Computed values

| formula | symmetry | system | method | remark | result |
|---|---|---|---|---|---|
| amorphous Al2O3 with 7.2 OH per nm² | - | reaction [C4H10N]* + MoO2Cl2 → Cl* + [C4H10N]MoO2Cl at a full inhibitor layer of butylamine (bound by BuNH2 + OH* → C4H10N* + H2O; 3.6 per nm²), 1.11 nm² cell | rev-vdW-DF2//r2SCAN+rVV10 | not checked against measurements; one patch of a glass that a learned potential made; the separated products may be too high; the slab has a lower form | E(separated products) − E(separated reactants) -0.05 eV |
| clean Si0.25Ge0.75(001)-2×1 | - | band of the symmetric Si-Cl stretch of Cl bonded to Si (mixed with the Si-Si stretch of SiH bonded to two Cl and Si; one mode per cell) at the reacting site after the step SiH2Cl2(g) → SiHCl2* + H* (at the two atoms of one dimer (bare Si and bare Si)), 2.5 nm² surface cell | r2SCAN+rVV10 | the product may have lower forms | ν̃_harm 534 cm-1 |
| interstitial H near the interface of nitrided SiO2 on 4H-SiC(11-20) | - | 3.8 Å into the 4H-SiC from interface 2, bonded to 1 C + 1 Si at charge +1, bonded to 3 Si at charge -1 | hybrid DFT (HSE06) | one site in one model; shallow levels aren't counted | favoured charge state with the Fermi energy at the 4H-SiC VBM 1 e; equilibrium charge state at EF = EC in 4H-SiC -1 e |
| the gas-phase dissociative electron attachment e⁻ + H2NCH2CH2NH2 → NH2CHCH2NH2 + H⁻ | - | parent molecule: ethylenediamine | r2SCAN-D4//ωB97X-D3(BJ) | not checked against measurements | thermochemical threshold at 0 K 2.92 eV |
| CCHCHCH(C)O(a) → CHCHC(a) + CCHO(a) on the iridium (211) surface | - | - | harmonic transition-state theory on RPBE//rev-vdW-DF2 | - | 200 °C forward rate constant, log10(k/s⁻¹) 6.8; 300 °C forward rate constant, log10(k/s⁻¹) 8.0; 400 °C forward rate constant, log10(k/s⁻¹) 8.9; log10 of the reverse rate constant in s⁻¹ at 300 °C, per site at unit coverages 0.0 |
| amorphous SiO2 with 4.1 OH/nm² | - | reaction Ru(PhEt)(Et-chd) → Ru(PhEt)* + Et-chd (Ru(PhEt)(Et-chd) = (1-ethyl-1,4-cyclohexadiene)(ethylbenzene)ruthenium) at a full inhibitor layer of acetic acid (bound by AcOH + OH* → C2H3O2* + H2O; 3.4 per nm²), surface cell area 1.45 nm² | optB88-vdW//r2SCAN+rVV10 | not checked against measurements; from a constrained structure, not a true saddle; one patch of a glass that a learned potential made; the constraint may raise the top; the slab has a lower form; the true top may be higher | apparent activation energy relative to the separated reactants 2.00 eV; transition-state energy relative to the adsorbed state 3.07 eV; shift of the transition-state energy by the inhibitor, inhibited less uninhibited surface, each at its best site 2.02 eV |
| Al(111) with adsorbed HBr and no other surface species or termination layer | - | molecularly adsorbed at 0.91 per nm² | r2SCAN+rVV10 | at best metastable, as a reacted form is lower in r2SCAN+rVV10 | change in surface work function due to the adsorbate 0.34 eV |
| CO2 adsorbed on hydroxylated bixbyite Y2O3(111), with 3.1 bridging OH per nm² | - | coverage 0.52 per nm², intact | r2SCAN+rVV10 | - | surface preparation energy (distortion to the adsorption geometry) 1.07 eV; energy cost of distorting the adsorbate from its free geometry to its adsorbed geometry 2.62 eV; interaction energy between the deformed adsorbate and the deformed surface -5.47 eV; ΔEc,nl on adsorption (nonlocal dispersion term) -0.20 eV; ZPE change on adsorption 0.06 eV; maximum adsorbate vibrational wavenumber (harmonic approximation) 1627 cm-1 |
| gaseous SiCl3 | - | - | ωB97X-D3(BJ) | - | dipole moment 0.59 D |
| Ni3SrGe2 | P63/mmc, no. 194 | - | LAK | not checked against measurements | ballistic-limit conductance per cross-sectional area, current crossing the (0001) plane 0.136 ×10¹⁵ S/m²; ballistic-limit conductance per cross-sectional area, current crossing the (10-10) plane 0.719 ×10¹⁵ S/m²; ballistic-limit conductance per cross-sectional area, current crossing the (11-20) plane 0.700 ×10¹⁵ S/m²; ballistic-limit conductance per cross-sectional area, current crossing the (10-11) plane 0.699 ×10¹⁵ S/m²; ⟨G/A⟩ in the ballistic limit, averaged over all plane normals 0.568 ×10¹⁵ S/m² |
| bare W(110) | - | surface W atom (bonded to 10 W, and to 2 C and Ru of the adsorbate; 0.1 Å above the adsorbate-free surface's top heavy atom) beside intact adsorbed (2,4-dimethylpentadienyl)(ethylcyclopentadienyl)ruthenium, coverage 0.88 per nm² | r2SCAN on r2SCAN+rVV10 geometries | partly dissociated, with a bond stretched by over 18% | ground-state QTAIM charge of W 0.45 e; q_Bader(W) with the core hole (hole charge included) -0.15 e |
| low-density a-InGaZnO4 (ρ = 4.75 g/cm³) | - | O atom (bonded to 2 In and 1 Ga at 1.82 to 2.16 Å), defect-free quenched configuration #2 | r2SCAN with semicore states | such values missed their lab check; a learned potential made the glass | ¹⁷O QCC (C_Q) 5.24 MHz |
| decomposition of surface-bound RuI2 to RuI* and I* on Ru/Si-terminated CsCl-type RuSi (110) | - | - | harmonic transition-state theory on rev-vdW-DF2 | this method missed its lab check on barriers | 200 °C forward rate constant, log10(k/s⁻¹) 6.0; 300 °C forward rate constant, log10(k/s⁻¹) 7.2; 400 °C forward rate constant, log10(k/s⁻¹) 8.0; log10 of the reverse rate constant in s⁻¹ at 300 °C, per site at unit coverages 11.0 |
| the reaction cyclo[C(C(CH2)2)CH(O)CHC(CH2)CHCH]* → cyclo[C(C(CH2)2)CH(O)CHC(CH)CHCH]* + H* on Ru(0001) | - | - | RPBE//rev-vdW-DF2 | not checked against measurements | reaction energy for separately adsorbed reactants and products 0.55 eV |
| O vacancy in amorphous In–Ga–Zn–O with a cation ratio In:Ga:Zn of 2:1:2 | - | S6 (161-atom structural model) | HSE06 (relaxed in HSE06) + transition-state theory with r2SCAN prefactors | a learned potential made the glass; not checked against measurements; the highest saddle's energy is only estimated; corrected for the glass's own relaxation | Ea of defect diffusion in charge state +2, 100–400 °C 1.64 eV; common logarithm of the pre-exponential diffusion constant D₀ in cm² s⁻¹, charge state +2, 100 to 400 °C -1.7 |
| bare monoclinic HfO2(001) | - | ordered monolayer of the thiol C12H10S (R-SH → RS* + H*, R = biphenyl-4-yl, H* on a surface anion), 3.79 molecules per nm², 2 per cell | rev-vdW-DF2 | this kind of calculation missed its lab check | molecular layer thickness, taken as the vertical distance from the uncoated surface's top atom to the layer's top atom, H not counted 7.8 Å |
| reaction SiH3N(CH3)2* → N(CH3)2* + SiH3* on Si-terminated IrSi(011) (axes b < a < c) precovered with 3.8 PF3 per nm² | - | supercell area of 1.57 nm² | rev-vdW-DF2 | this method missed its lab check on clean surfaces' barriers; only an estimate, as no saddle converged; the clean surface's value is doubtful; it binds differently on the clean surface | change in transition-state energy from the clean surface, with both energies relative to the gas 2.03 eV |
| V_N near the SiO2/GaN interface on the polar faces of GaN | - | 1.3 Å into the GaN from interface 1 (Ga-face (0001) GaN against SiO2), site bonded to 4 Ga | hybrid DFT (HSE06) | one site in one model; a metastable level; the defect moves or rebonds away from this site; includes a wider rearrangement of the stack; not converged with the cell's size; this method missed its lab check | Fermi level position above the GaN VBM where the stable charge state changes between +3 and +2 2.05 eV; (+3/+2) charge transition level below the CBM of GaN 1.16 eV; thermodynamic charge-state transition energy (+3/+2) measured from the valence band top of amorphous SiO2 3.08 eV; E_CBM(a-SiO2) − ε(+3/+2) 4.39 eV; Fermi level position above the GaN VBM where the stable charge state changes between +2 and +1 1.54 eV; (+2/+1) charge transition level below the CBM of GaN 1.67 eV |
| the aqueous cleavage of the Sn-O bond of Sn(CH3)(OH)2-OSn(OH)2CH3 (a cluster model of a tin-oxo resist) by HBr | - | 3 further explicit waters, etchant at 1 mol/L, its parts already together, a path on which the metal first binds the new group | LC-ωPBE-D3(BJ)/SMD//B3LYP-D4 | this method missed its lab check; no saddle was found, so a constrained structure stands in for it; includes the metal's uptake of water; the metal may hold too few waters; forms with a further bridge, which can be much lower, were left out | ΔG of TS2 vs. separated reactants (Sn–O cleavage, 25 °C) -14.3 kJ mol⁻¹ |
| the reaction CuI* → Cu* + I* on Cu(111) | - | - | RPBE//rev-vdW-DF2 | - | ETS − EIS, with the adsorbed reactant as initial state 0.15 eV; TS energy vs. gas-phase reactant -1.57 eV |
| a-Al2O3/a-In3GaZn2O8 interface with a nearby oxygen vacancy | - | 6.7 Å into the amorphous In3GaZn2O8 from interface 2, site bonded to 4 In, EF at the VBM of amorphous In3GaZn2O8, vs. O2 molecules | hybrid DFT (HSE06) | one site in one model; not checked against measurements | E_form(q = 0) 2.55 eV |
| non-crystalline In–Ga–Zn oxide with [In]:[Ga]:[Zn] = 2:2:1 | - | O atom (bonded to 3 In and 1 Ga; 3.89 Å from the defect) at interstitial H (charge +1; as a hydroxyl; nearest metals Ga at 2.3 Å, Ga at 2.3 Å, Zn at 2.4 Å, Zn at 2.5 Å and In at 2.6 Å) | DFT (r2SCAN) | not checked against measurements; a learned potential made the glass; includes a lasting rearrangement of the glass; without the cell's charged background, about 0.2 eV higher per unit of positive charge; with the core hole its sign may differ | O 1s binding energy shift without final-state effects, relative to the O average in the defect-free film 0.18 eV; O 1s BE shift (initial state only, same atom, defective minus pristine) 0.10 eV |
| gas-phase ion-pair formation e⁻ + ZrCpMe2 → ZrMe2⁺ + Cp⁻ + e⁻ | - | - | r2SCAN-D4//ωB97X-D3(BJ) | not checked against measurements | thermochemical threshold at 0 K 8.82 eV |
| the gas-phase silylation Zn(CH3)2 + SiH4 → Zn(SiH3)(CH3) + CH4 | - | - | CCSD(T)//ωB97X-D3(BJ) | not checked against measurements; its basis overbinds saddles with such heavy atoms, so the barrier is probably too low | activation enthalpy at 298 K relative to the separated reactants on the singlet surface 180.1 kJ mol⁻¹ |